First-principles data

Task: estimate the r2SCAN result for tetragonal TiW₇ intermetallic (P4/mmm, No. 123).
Answer: E_f -0.07 eV atom⁻¹

Task: estimate the HSE06 result for AlGeO3 (P-31m).
Answer: calculated direct band gap 5.04 eV